Calculated properties

| Crystal | Symmetry | Method | ΔE_f [eV atom⁻¹] |
|---|---|---|---|
| LaCuI | P-3m1 | DFT-PBE | -0.82 |
| Cd4GeS6 | Cc | HSEsol | -0.66 |
| Ba3Hf2O7 | I4/mmm | DFT-HSE06 | -3.33 |
| TlTaSBr4 | C2 | vdW-DF-cx | -0.87 |